Q: What does r2SCAN+rVV10 give for Cr interstitial within a freestanding 2H-WS2 monolayer (remark: the same atoms are lower as another defect; not checked against measurements)?
A: The binding energy of the free neutral atom to the sheet (positive if bound) is -1.09 eV.

Q: What does DFT-HSE06 give for the intralayer Se interstitial in freestanding monolayer 2H-WSe2 under 4% biaxial tensile strain (remark: the same atoms are lower as another defect; not checked against measurements)?
A: The binding energy of the free neutral atom to the sheet (positive if bound) is -1.49 eV.

Task: estimate the DFT-HSE06 result for chlorine ad-atom on a single freestanding sheet of 2H-phase MoSe2 (remark: not checked against measurements).
Answer: binding energy of the free neutral atom to the sheet (positive if bound) 0.71 eV

Task: estimate the DFT-HSE06 result for an adatom of Ni on free-standing monolayer 2H-MoS2 (remark: not checked against measurements).
Answer: binding energy of the free neutral atom to the sheet (positive if bound) 1.88 eV